{"formula": "fcc Ir(100) with 14.4 O atoms per nm², deposited at random and annealed", "case": "mean of 2 samples, 118 Å² surface cell", "xc": "DFT (r2SCAN)", "average Ir-O bonding distance, added atoms to substrate atoms [Å]": 1.98}